ordered HfPtS1.5Se2.5, neutral S-on-Pt antisite (S_Pt) in a sheet, 36-atom cell by DFT (PBEsol) (remark: doubtful) → VBM depth below vacuum 5.52 eV
(100)-oriented BaMgBiF surface in No. 129, 7.0 Å film by HSE06 hybrid DFT → VBM depth below vacuum 3.48 eV
(11-20)-oriented In4AlN3P2 surface in No. 160, 5.5 Å film by BEEF-vdW → VBM depth below vacuum 5.07 eV
(100)-oriented ordered In0.8Al0.2As0.4Sb0.6 surface in No. 44, 8.9 Å film by N12-SX → VBM depth below vacuum 4.77 eV